DFT results

At the RPBE level, the I interstitial in nickel (space group Fm3̄m, cubic) (ferromagnetic, most stable site, I takes a site of Ni and pushes that atom out, I next to 12 Ni, host Ni displaced off the lattice sites) shows an I LVM energy (lowest of 3 modes, fixed host) of 15 meV, an intermediate ħω of the three localized I modes in a rigid host lattice of 15 meV and a highest vibrational mode energy ħω of I (host atoms fixed) of 16 meV.